Simulation summary

PBEsol+D3 gives Ba2Zn2SiGe in P-6m2 a formation energy per atom of -0.43 eV/atom. HSE predicts that InGa3P2As2 in #38 has a formation energy per atom of -0.42 eV/atom. HSE gives InAl3AsSb3 in R3m a formation energy per atom of -0.31 eV/atom. PET-MAD-S 1.6 (machine-learned potential) gives RaCd2Sb2 in #164 a formation energy per atom of -0.59 eV/atom. HSE gives InGaAl2Sb3As in Cm a formation energy per atom of -0.32 eV/atom. r²SCAN gives BaInSiH in #156 a formation energy per atom of -0.47 eV/atom. r²SCAN predicts that Rh5Ni in P4/mmm has a formation energy per atom of 0.03 eV/atom. GGA-PBEsol gives PtCuAl2 in #119 a formation energy per atom of -0.61 eV/atom. WC gives TiRuAs in #189 (remark: doubtful: it includes the strain energy of another functional's geometry) a formation energy per atom of -0.73 eV/atom. GGA-PBEsol gives In4BNP4 in Cm a formation energy per atom of -0.05 eV/atom. PET-OMAD-S (machine-learned potential) predicts that Na2MgZnSTe2 in #8 has a formation energy per atom of -0.85 eV/atom. r²SCAN predicts that PtGeS in #29 has a formation energy per atom of -0.69 eV/atom. PET-OMAD-S (machine-learned potential) predicts that LaPt2Sn in #166 has a formation energy per atom of -0.90 eV/atom. DFT-LDA gives CdZn4Se2Te3 in #160 (remark: doubtful: it includes the strain energy of another functional's geometry) a formation energy per atom of -0.45 eV/atom. GGA-PBEsol gives Zr4Ta4Si3Ge in #38 (remark: doubtful: it relaxed to a cell whose proportions differ from the given one's by over 8%) a formation energy per atom of -0.75 eV/atom. HSE gives CaMgAg4 in F-43m (remark: doubtful: it includes the strain energy of another functional's geometry) a formation energy per atom of -0.19 eV/atom. BEEF-vdW gives Ag2In4Ni2BiSb3 in #5 a formation energy per atom of 0.07 eV/atom. r²SCAN gives BeZnTe2 in P-4m2 a formation energy per atom of -0.50 eV/atom. r²SCAN predicts that Cd7S2Se2Te3 in #160 has a formation energy per atom of -0.66 eV/atom. RPA@r²SCAN gives H2Cd2O3 in #164 a formation energy per atom of -1.15 eV/atom. HSE06+D3(BJ) gives scandium thiophosphate in #2 a formation energy per atom of -1.21 eV/atom. r²SCAN gives Ge5Pb3C6 in #8 a formation energy per atom of 0.68 eV/atom. PET-OMat-S (machine-learned potential) predicts that Ta2P in #189 has a formation energy per atom of -0.61 eV/atom. GGA-PBEsol gives cobalt digermanide in #140 a formation energy per atom of -0.21 eV/atom. HSE predicts that NbCd2Ag in #123 has a formation energy per atom of 0.05 eV/atom. GGA-PBEsol gives Ga3AlAs2Sb2 in #156 a formation energy per atom of -0.21 eV/atom. r²SCAN gives KCd2AlS4 in #121 a formation energy per atom of -1.12 eV/atom. DFT-LDA predicts that NiZnSi in P42/mmc has a formation energy per atom of -0.22 eV/atom. SevenNet-l3i5 (machine-learned potential) predicts that V4NiPd in #65 has a formation energy per atom of -0.11 eV/atom. PET-OMAD-S (machine-learned potential) predicts that ScGa3Al2N6 in P-4m2 has a formation energy per atom of -1.05 eV/atom. HSE predicts that W5Ru3 in P4/mmm (remark: doubtful: it includes the strain energy of another functional's geometry) has a formation energy per atom of 0.29 eV/atom. DFT-LDA gives NaBiSe2 in R-3m a formation energy per atom of -0.73 eV/atom.